DFT results

Crystal & Space group & Functional & E(VB) − E(VB−1) [eV] \\
\hline
Cs$_4$SeF$_2$ & Cmcm & r2SCAN+rVV10 & 0.00 \\
RbAg$_3$Te$_2$ & C2/m & r2SCAN+rVV10 & 0.12 \\
Cs3La(AsO4)2 & P-3m1 & DFT-r2SCAN & 0.00 \\
Y2Si9B36C & Cm & DFT-r2SCAN & 0.28 \\